Calculated properties

FePSe4 in C2/m, no. 12 / vdW-DF-C09 / magnetic moment 0.2 μB/atom
CaSiBr6 in R-3 / r²SCAN / electron effective mass 2.25 m_e
ordered CoGa0.2Al0.8 in P4/mmm, no. 123 / PET-OMat-S (machine-learned potential) (remark: without LO-TO splitting) / highest zone-center phonon 393 cm-1
Pd3GeSe5 in R3, no. 146 / SevenNet-0 (machine-learned potential) / elastic constant C44 5.96 GPa / Poisson's ratio (Hill average) 0.444 / longitudinal speed of sound in a polycrystal 3.526 km/s / transverse speed of sound in a polycrystal 1.117 km/s / elastic Debye temperature 138.8 K
KRbH2S2O6 in P1, no. 1, +3% uniaxial strain along [001] / HSE06 / calculated band gap 6.4 eV
nickel thiogallate in C2/m, no. 12, -4.5% biaxial strain in the (001) plane / LDA (VWN) / magnetic moment 0.0 μB/atom
Au8WNb in P4/m, no. 83 / MACE-MPA-0 (machine-learned potential) / formation energy 0.2 eV/atom
C8H6N2O2Te4 in P-1, no. 2 / LDA / density of states within about 0.4 eV of the Fermi level 0.100 states/eV per atom